[DFT-r2SCAN] Ce₂Nb₃S₆Se₆Ta₃ (space group P6̄2m): ρ = 6.59 g cm⁻³, E_compound − E_competing phases = 28 meV atom⁻¹, cohesive energy (E_coh) = 5.62 eV/atom
[the Boltzmann equation for a metal (on r²SCAN's electron-phonon coupling, with PBEsol's spin-orbit correction)] C₂Hf₃N (space group P3̄m1), spin-orbit: if heavy: phonon-limited electrical resistivity at 300 K = 10.44 uOhm cm, lowest principal value of ρe-ph at 300 K from r2SCAN with any correction for spin-orbit interaction = 8.92 uOhm cm, resistivity anisotropy ρ_max/ρ_min (r2SCAN, with any spin-orbit correction) = 1.78, r2SCAN electron mean free path at 300 K, including any spin-orbit correction = 16.0 nm, Drude relaxation time at 300 K (r2SCAN, with any spin-orbit correction) = 15.8 fs, 300 K resistivity of 8-nm-wide square nanowires from r2SCAN, corrected for spin-orbit interaction where applicable = 26.2 uOhm cm
[DFT (LDA)] C₈Nb (space group P6/mmm): E_f = 0.28 eV/atom
[DFT-r2SCAN] AuSi3C4As (space group P3m1): ρ = 6.26 g cm⁻³, E_compound − E_competing phases = 217 meV atom⁻¹, cohesive energy (E_coh) = 5.63 eV/atom
[r²SCAN+rVV10] TlAl2As3 (space group Cmc21): modulus of rigidity (G) = 35 GPa, Young's modulus = 90 GPa
[DFT-r2SCAN] Er₇In₉O₂₄ (space group R3̄): compression modulus = 164 GPa
[HSE06+D3] Al₂MgSe₄ (space group R3̄m): average volume per atom = 22.9 Å³ per atom
[DFT-r2SCAN] BMo₂ (space group I4/m), (310)-oriented surface: surface energy per unit area = 3.27 J/m2
[Boltzmann equation in r²SCAN] ScMo(BO3)2 (space group R-3), temperature: 300 (remark: without scattering by spins): orientationally averaged κ_lat at 300 K from r2SCAN = 21.1 W/mK, lattice contribution to the thermal conductivity along the least conducting axis at 300 K, calculated by solving the BTE with the r²SCAN functional = 17.71 W/mK, lattice thermal conductivity anisotropy ratio κ_max/κ_min at 300 K (BTE, r2SCAN) = 1.28
[DFT-r2SCAN] ScRhSn (space group P-62m): average volume per atom = 18.6 Å³ per atom
[DFT-r2SCAN] Hf₂Nb₉Tc (space group P4/mmm): E_f = -0.08 eV/atom
[DFT-r2SCAN] CGa₂N (space group P4̄m2): average volume per atom = 11.9 Å³ per atom
[r²SCANh] KLiSn₂Te₃ (space group Pmn2₁): magnetic moment = 0.00 Bohr magnetons per atom
[DFT-r2SCAN] AlIr₃La₂ (space group R3̄m): magnetic moment = 0.00 Bohr magnetons per atom
[DFT-r2SCAN] HfP2O7 (space group P21/c): ρ = 4.10 g cm⁻³, cohesive energy (E_coh) = 6.17 eV/atom; vs experiment: HfP2O7 (Pa-3): density 4.278 g/cm³ (X-ray)
[r²SCAN+rVV10] Mg2InPSe2 (space group P3m1): compression modulus = 57 GPa
[DFT-r2SCAN] As₄FeMn₄ (space group I4/m): modulus of rigidity (G) = 31 GPa, Young's modulus = 78 GPa
[r²SCAN+rVV10] Cu₅Rb₃Se₅ (space group Imm2): minimum principal-axis plasma energy ħω_p,min = 0.47 eV, ratio of the two largest principal plasma energies (smaller/larger) = 0.18, solar absorptance of a flat surface = 76 %, daylight transmittance at a film thickness of 10 nm = 84 %, plasmonic quality factor −ε1/ε2 at 633 nm = 0.00, power reflection coefficient at 633 nm = 14 %
[r²SCAN+rVV10] TlTaS3 (space group Pnma), (101) surface: surface energy per unit area = 0.32 J/m2
[isotropic Eliashberg theory in r²SCAN] LiNbPdTi (space group P4/nmm), spin-orbit: if heavy: superconducting critical temperature Tc (isotropic Migdal–Eliashberg, r2SCAN, with any spin–orbit coupling correction) = 1.9 K
[a model fitted to full electron-phonon transport (PBEsol, on bands fitted to HSE06's, with spin-orbit coupling)] GePtZr (space group F4̄3m), carriers: holes: p-type PF_max (averaged over directions, model fitted to full electron-phonon matrix elements) = 29 μW/(cm K²)
[DFT-HSE06] Ba₄Bi₄Hf (space group P4̄3n): theoretical energy band gap = 1.43 eV
[vdW-DF-cx] 3R-MoS2 (space group R3m): magnetic moment = 0.00 Bohr magnetons per atom
[r²SCAN+rVV10] Br₂NiPtS₂ (space group P3̄m1) (remark: the magnetic order is undecided): magnetic moment = 0.11 Bohr magnetons per atom